Computed values

crystal	symmetry	system	functional	remark	result	lab value
MoSTe	-	neutral V_{S} in a sheet, under +1% of biaxial strain in its plane, 36-atom cell	PBE	-	height between the outermost atoms 3.379 Å; mean outward shift of the defect site's first shell of neighbours 0.037 Å; largest shift of a host atom 0.072 Å	-
tetragonal FeCl2 (100) surface	P42/mnm, #136	14.9 Å film	PBE	not the ground state	surface energy 0.01 J/m²	-
m-ZrO2 (010) surface	-	7.8 Å film	LDA	doubtful: it includes the strain energy of another functional's geometry	surface energy 2.71 J/m²	ZrO2 (monoclinic, P21/c): mean surface energy = 3.4 J/m² (surface enthalpy, anhydrous surface, averaged over facets, calorimetry on nanoparticles)
monoclinic ordered PbSn0.5Ge0.5Cl4	Pm, #6	-	PBE	-	density 4.058 g/cm³; mean distance to the nearest neighbour 2.695 Å; lattice constant a 7.957 Å; lattice constant b 4.290 Å; β of the conventional cell 90.00 °; mean distance from Sn to its 7 nearest neighbours 3.087 Å	-
monoclinic YNbO4 (001) surface	P2/c, #13	7.9 Å film	PBE0@PBE	-	ionization potential 8.78 eV	-
M'-YTaO4	P2/c	neutral Y-on-Ta antisite, 24-atom cell	PBEsol	-	net spin moment of the cell 2 μB; largest spin moment on one atom 0.410 μB	-
InGaSe2	C2/m	sheet, 3 layers	HSE06@PBE	-	electron affinity 4.09 eV	-
CdI2	-	2D sheet	BLYP+D3(BJ)	-	ionization potential 6.09 eV	-
hexagonal Mo3TlTe3 (0001) surface	P63/m, #176	9.1 Å film	PBEsol	-	ionization potential 4.52 eV	-
rhombohedral RuCuAl4 (11-20) surface	R-3m, #166	6.1 Å film	PBE	-	work function 4.48 eV	-
GaSb-I (110) surface	-	17.1 Å film	HSE06	-	ionization potential 4.83 eV	ionisation energy = 4.76 eV (single crystal, (110) face, photoelectric threshold)
karrooite (MgTi2O5)	Cmcm	(001) surface, 15.2 Å film	WC	doubtful: it includes the strain energy of another functional's geometry	surface energy 1.38 J/m²	-
cubic BaCl2 (110) surface	-	12.9 Å film	HSEsol	-	electron affinity 1.20 eV	-
NbSiAs	-	(100)-oriented film, about 10 Å thick, with Ge for the outermost As	PBEsol	-	mean distance to the nearest neighbour 2.566 Å; height between the outermost atoms 8.717 Å; distance from a replaced site to the nearest atom of the rest of the film 2.670 Å	-
trigonal SnSSe	P3m1, #156	P_{S} (site 2 of 3), 1 in 12	r²SCAN+D3(BJ)	doubtful	net spin moment of the cell 1 μB; largest spin moment on one atom 0.358 μB	-
zinc-blende MgSe	F-43m	(110) surface, 4.2 Å film	rSCAN	-	ionization potential 6.76 eV	-
antifluorite Ir2P (111) surface	-	12.9 Å film	PBE	-	work function 4.95 eV	-
trigonal Al2CS	P3m1, #156	Ga_{Al} (4-fold site), 1 in 18	LDA	doubtful: it includes the strain energy of another functional's geometry	substitution energy 0.91 eV	-
orthorhombic Ta2VC3 (001) surface	Immm, #71	4.6 Å film	r2SCAN	-	work function 4.14 eV	-
cubic ordered GaAs0.75P0.25	P-43m, #215	-	PBE+D3(BJ)	-	longitudinal speed of sound in a polycrystal 5.160 km/s; transverse speed of sound in a polycrystal 2.969 km/s; elastic Debye temperature 347.7 K	-
GaAl3O6	Cm	neutral Al vacancy (site 2 of 3), 30-atom cell	LDA	-	net spin moment of the cell 3 μB; largest spin moment on one atom 0.502 μB	-
cubic Mo3Ni (111) surface	Pm-3m, #221	4.4 Å film	PBE	-	work function 4.52 eV	-
orthorhombic ordered PbS0.25Se0.25Te0.5	Pmm2, #25	-	r2SCAN	doubtful: it includes the strain energy of another functional's geometry	formation energy -0.58 eV per atom	-
orthorhombic ordered Sn0.5Ge0.5N	Ima2, #46	-	r2SCAN	doubtful	formation energy 0.01 eV per atom	-
orthorhombic ordered Sc0.5Al0.5N (010) surface	Pna21, #33	3.4 Å film	LDA	doubtful: it includes the strain energy of another functional's geometry	surface energy 1.93 J/m²	-
tetragonal ordered ZnS0.5Se0.5	P-4m2, #115	neutral V_{Zn}, 32-atom cell	PBEsol	doubtful: the moment doesn't fit the electron count, so bands are partly filled on this k-mesh	net spin moment of the cell 0.883 μB; largest spin moment on one atom 0.096 μB	-
monoclinic YSc2AlN4	C2/m, #12	-	PET-OMAD-S (machine-learned potential)	-	shear modulus (Hill average) 127.7 GPa; Young's modulus (Hill average) 312.9 GPa; Poisson's ratio (Hill average) 0.225; longitudinal speed of sound in a polycrystal 8.661 km/s; transverse speed of sound in a polycrystal 5.162 km/s; elastic Debye temperature 757.3 K	-
GaAlPAs	P3m1	(11-20) surface, 9.8 Å film	LDA	-	electron affinity 4.15 eV	-
tetragonal TiTaRu2	P4/mmm, #123	-	r2SCAN	-	lattice constant a 3.097 Å; lattice constant c 6.288 Å; density 11.86 g/cm³; mean distance to the nearest neighbour 2.681 Å; shortest distance between two atoms 2.666 Å	-
orthorhombic LaBi2 (110) surface	Cmce, #64	9.2 Å film	vdW-DF-cx	-	work function 3.14 eV	-
orthorhombic HfPtSi2 (100) surface	Pmn21, #31	6.2 Å film	PBEsol	-	work function 4.45 eV	-
tetragonal TiMoPd2Si4	P4/mmm, #123	neutral H_{i}, 32-atom cell, from the pure elements	PET-MAD-S 1.6 (machine-learned potential)	-	formation energy 0.98 eV	-